Calculated properties

1. La2CoZrO6 [#123]: TPSS computed Eg 0.0 eV